DFT results

1. rhombohedral Ba₆IrPtAu₂ in #146: r²SCAN electric field gradient Vzz at Ir -1.22 ×10²¹ V/m², Ir quadrupolar asymmetry parameter ηQ 0.00, magnitude of e²qQ/h at the Ir site 24.1 MHz, highest-frequency Ir NQR line 12.0 MHz, electric field gradient Vzz at Pt -1.68 ×10²¹ V/m², Pt quadrupolar asymmetry parameter ηQ 0.00
2. Fe3Co2Rh2 in R-3m: r2SCAN + SOC mL(Rh) with spins along the c direction 0.061 μB, orbital moment per Rh atom (M ∥ a) 0.064 μB
3. HfFePtAl in F-43m: r2SCAN + SOC mL(Fe) with spins along the c direction 0.030 μB, orbital moment per Fe atom (M ∥ a) 0.030 μB, orbital moment per Pt atom (M ∥ a) 0.008 μB
4. monoclinic NaCrP₂Se₆ in #5: r2SCAN + SOC orbital magnetic moment of chromium with spins along [0.29 0 1] -0.007 μB, Cr orbital magnetic moment (spin quantization axis along b) 0.006 μB
5. Ca2W3O8 in Cm: r2SCAN+U square root of the per-axis mean-square displacement (MSD) of Ca at 298 K 0.076 Å, square root of the per-axis mean-square displacement (MSD) of W at 298 K 0.054 Å, square root of the per-axis mean-square displacement (MSD) of O at 298 K 0.074 Å
6. monoclinic AgMg₃(CO₃)₄ in #5: r²SCAN RMS atomic displacement (C, a axis, 298 K) 0.075 Å, rms displacement of C along the b axis at 298 K 0.074 Å, root-mean-square displacement of carbon along the c axis at 298 K 0.071 Å, RMS atomic displacement (O, a axis, 298 K) 0.094 Å, rms displacement of O along the b axis at 298 K 0.086 Å, root-mean-square displacement of oxygen along the c axis at 298 K 0.087 Å
7. orthorhombic Zn₂AlO₂N in #36, indium-for-zinc substitution (InZn), at the chemical potentials of the host's decomposition phases: r2SCAN with HSE06 band edges (remark: further charges may be stable) E_form (EF at midgap) 0.16 eV
8. ferrielectric CuInP₂S₆: r2SCAN + SOC undoped Seebeck coefficient along the best-conducting direction at 900 K -544 μV/K, S (undoped, second-best conducting axis, 900 K) -534 μV/K, S (undoped, third-best conducting axis, 900 K) -1027 μV/K
9. orthorhombic YP₃O₉ in #20: r²SCAN square root of the per-axis mean-square displacement (MSD) of Y at 298 K 0.073 Å, square root of the per-axis mean-square displacement (MSD) of P at 298 K 0.076 Å, square root of the per-axis mean-square displacement (MSD) of O at 298 K 0.110 Å
10. rhombohedral BiI₃: r2SCAN+rVV10 square root of the per-axis mean-square displacement (MSD) of Bi at 298 K 0.147 Å, square root of the per-axis mean-square displacement (MSD) of I at 298 K 0.165 Å
11. monoclinic BiSb₃Te₆ in #8: r2SCAN + SOC (remark: The undoped crystal's own electrons and holes change the coefficient by 10 μV/K or more up to 10¹⁸ per cm³ at 300 K, up to 10¹⁹ at 600 K and up to 10²⁰ at 900 K, and the second set's often at heavier doping and lower temperature too. Those values hang on the gap, and on giving electrons and holes the same relaxation time. r2SCAN usually makes a gap too narrow. HSE06 gives these bands a gap of 0.12 eV) S (undoped, second-best conducting axis, 900 K) 13 μV/K
12. Ruddlesden-Popper Ba2SnO4 in I4/mmm, interstitial Sn, in the growth that favours it most: r2SCAN with HSE06 band edges E_form (EF at midgap) 4.24 eV
13. α-quartz SiO2 in P3221, N on O's site next to a vacancy of O: HSE06 total spin moment for q = -1 0 μB
14. V3Pd6Pt2 in P-1: r²SCAN electric field gradient Vzz at Pt 5.87 ×10²¹ V/m², Pt quadrupolar asymmetry parameter ηQ 0.50
15. orthorhombic La₇Ni₂S₂ in #44: r²SCAN magnetization M 0.00 Bohr magnetons per atom
16. triclinic Cr₂WF₈ in #2: r2SCAN+U square root of the per-axis mean-square displacement (MSD) of Cr at 0 K 0.045 Å, square root of the per-axis mean-square displacement (MSD) of W at 0 K 0.032 Å, square root of the per-axis mean-square displacement (MSD) of F at 0 K 0.067 Å
17. monoclinic Y₂Si in #12: r²SCAN electric field gradient Vzz at Si -2.73 ×10²¹ V/m², Si quadrupolar asymmetry parameter ηQ 1
18. Fe4GaGe3 in R3: r2SCAN + SOC mL(Ga) with spins along the c direction 0.000 μB, orbital moment per Ga atom (M ∥ a) -0.003 μB
19. rhombohedral Ag₂AuF in #160: r²SCAN electric field gradient Vzz at Au 0.85 ×10²¹ V/m², Au quadrupolar asymmetry parameter ηQ 0.00, magnitude of e²qQ/h at the Au site 11.3 MHz, highest-frequency Au NQR line 5.64 MHz
20. Cs3BiF7 in Cm: r²SCAN magnetization M 0.00 Bohr magnetons per atom
21. tetragonal SrIr₂Ge₂ in #139: r²SCAN magnitude of e²qQ/h at the Ir site 67.8 MHz, highest-frequency Ir NQR line 33.9 MHz
22. RhPt2 in P-3m1: r²SCAN electric field gradient Vzz at Pt 4.67 ×10²¹ V/m², Pt quadrupolar asymmetry parameter ηQ 0.00
23. orthorhombic Ca₃Al in #62: r²SCAN magnetization M 0.00 Bohr magnetons per atom
24. tetragonal Ti₂CrGa in #123: r2SCAN + SOC orbital moment per Cr atom (M ∥ a) -0.005 μB
25. PtSnSe in Pca21, Se vacancy: DD-RSH-CAM (remark: further charges may be stable) (2+/0) CTL above the VBM 0.26 eV, (2+/0) CTL below the CBM 0.20 eV
26. Y6OsCl10 in P-1: r2SCAN+rVV10 average volume per atom 27.3 Å³/atom
27. monoclinic La₈Ru₂C in #12: r²SCAN electric field gradient Vzz at Ru -9.60 ×10²¹ V/m², Ru quadrupolar asymmetry parameter ηQ 0.19, magnitude of e²qQ/h at the Ru site 107 MHz, highest-frequency Ru NQR line 31.8 MHz, electric field gradient Vzz at C 0.18 ×10²¹ V/m², C quadrupolar asymmetry parameter ηQ 0.06
28. tetragonal Co₂PdPtGe₂ in #99: r²SCAN Pd quadrupolar asymmetry parameter ηQ 0.06
29. Rb2Zn2AsP in P-6m2, Al on Zn's site, site 1f at 2/3 1/3 0.5: DD-RSH-CAM (+/0) CTL above the VBM 1.23 eV, (+/0) CTL below the CBM 0.19 eV
30. trigonal KNi(SO₄)₂ in #147: r2SCAN+U shifted to the HSE06 gap direct contribution to the absorption coefficient at 589 nm 27 per μm
31. triclinic C₁₇H₁₅ClN₂O₅ in #2: r2SCAN+rVV10 shifted to the HSE06 gap Vd 9.0
32. orthorhombic La₂AuO₄ in #64, 197Au Mössbauer spectrum: r²SCAN quadrupolar splitting for Au 3.37 mm/s, electric field gradient Vzz at Au 31.8 ×10²¹ V/m², Au quadrupolar asymmetry parameter ηQ 0.01